Simulation summary

crystal & system & method & remark & molecular adsorption energy (negative if bound) [eV] \\
\hline
a-SiO$_2$ slab with 4.1 surface OH per nm² & MoCl5 adsorbed on a full inhibitor layer of methanesulfonic acid (bound by MeSO3H + OH* → CH3SO3* + H2O; 3.4 per nm²), simulation cell cross-section 1.45 nm² & r2SCAN+rVV10 & not checked against measurements; one patch of a glass that a learned potential made; the slab has a lower form & -0.78 \\
bare W(110) & (cyclopentadienyl)tris(dimethylamido)hafnium adsorbed on a full inhibitor layer of benzaldehyde (bound by benzaldehyde → C7H5O* + ½ H2; 2.0 per nm²), 1.48 nm² cell & r2SCAN+rVV10 & not checked against measurements & -1.00 \\
bare Ru(0001) & (cyclopentadienyl)tris(dimethylamido)hafnium adsorbed on a full inhibitor layer of C6H6 (bound by C6H6 → C6H6*; 2.5 per nm²), less one molecule per cell,, 1.57 nm² cell & optB88-vdW//r2SCAN+rVV10 & not checked against measurements & -1.42 \\
β-Si3N4(0001) with 6.0 OH and 6.0 NH per nm² & methoxo(methyl)bis(methylcyclopentadienyl)hafnium adsorbed, 1.50 nm² cell & rev-vdW-DF2//r2SCAN+rVV10 & not checked against measurements; the slab has a lower form & -0.97 \\